First-principles data

formula  system  functional  remark  result
an O vacancy with added H and F near the interface of amorphous Al2O3 on β-Ga2O3(-201)  1.1 Å into the amorphous Al2O3 from interface 1  DFT-r2SCAN  one site in one model; its depth differs with its charge; this method missed its lab check  oxygen-hydrogen bond length, charge state +2 0.974 Å; O-H stretch harmonic vibrational frequency in the +2 charge state 3586 1/cm; O-H stretching-mode wavenumber including anharmonicity, charge state +2 3393 1/cm; harmonic O–deuterium stretch wavenumber, q = +2 2610 1/cm; O-D stretch frequency including anharmonicity, defect charge +2 2508 1/cm
a C dangling bond (backed by three Si, a C adatom over a second-layer C) with added OH near the interface of SiO2 on the polar faces of 4H-SiC  0.4 Å into the amorphous SiO2 from interface 1, the Si face, (0001), of 4H-SiC against SiO2  DFT-r2SCAN  one site in one model; its depth differs with its charge; this method missed its lab check  oxygen-hydrogen bond length, charge state 0 0.969 Å; O-H stretch harmonic vibrational frequency in the 0 charge state 3649 1/cm; O-H stretching-mode wavenumber including anharmonicity, charge state 0 3436 1/cm; harmonic O–deuterium stretch wavenumber, q = 0 2656 1/cm; O-D stretch frequency including anharmonicity, defect charge 0 2544 1/cm
O dangling bond (backed by one Al) with added H near the interface of amorphous Al2O3 on monolayer WSe2  1.0 Å into the amorphous Al2O3 from interface 2  r²SCAN+rVV10  one site in one model; this method missed its lab check  oxygen-hydrogen bond length, charge state 0 0.966 Å; O-H stretch harmonic vibrational frequency in the 0 charge state 3732 1/cm; O-H stretching-mode wavenumber including anharmonicity, charge state 0 3546 1/cm; harmonic O–deuterium stretch wavenumber, q = 0 2717 1/cm; O-D stretch frequency including anharmonicity, defect charge 0 2618 1/cm
W_Zn + H near the interface of amorphous Al2O3 on amorphous InGaZn4O7  0.0 Å into the amorphous Al2O3 from interface 1  DFT-r2SCAN  one site in one model; the passivant doesn't stay bonded at the defect; its depth differs with its charge; this method missed its lab check  oxygen-hydrogen bond length, charge state +5 0.973 Å; O-H stretch harmonic vibrational frequency in the +5 charge state 3627 1/cm; O-H stretching-mode wavenumber including anharmonicity, charge state +5 3438 1/cm; harmonic O–deuterium stretch wavenumber, q = +5 2640 1/cm; O-D stretch frequency including anharmonicity, defect charge +5 2540 1/cm